DFT results

formula & case & functional & remark & result \\
\hline
hydroxylated α-Al₂O₃(0001) surface with 15.3 bridging OH groups per nm² & surface O atom (bonded to H and 2 Al, and to Al of the adsorbate; donating 2 H bonds to O; 0.1 Å below the adsorbate-free surface's top heavy atom) beside the adsorbed product of the step O-AlMe(OiPr)* + O3 → O-AlMe(OCMe2-OOOH)* (earlier: AlMe2(OiPr) monomer binds at O-H and loses Me as CH4), surface coverage 0.73 nm⁻² & HSE06 ΔSCF on r²SCAN+rVV10 geometries & its lab check passed, but had no case like this; the product may have lower forms & O 1s core-level binding energy (CLBE, from the surface's pre-adsorption vacuum level, aligned to one measured peak) 535.82 eV; O 1s binding energy shift relative to the substrate peak 1.66 eV \\
β-phase Si₃N₄(0001) with F at 6.0 per nm² and NH at 6.0 per nm² & one impact of a neutral 50 eV Ar atom, incident along the surface normal, on a trajectory passing 0.15 Å from the H atom 0.7 Å above the top and 0.52 Å from the N atom 0.2 Å below the top, substrate at 0 K & r²SCAN molecular dynamics & one trajectory, not a mean & largest kinetic energy acquired by a recoiling N atom of the target 10.39 eV; largest kinetic energy acquired by a recoiling H atom of the target 5.29 eV; largest kinetic energy acquired by a recoiling F atom of the target 1.81 eV \\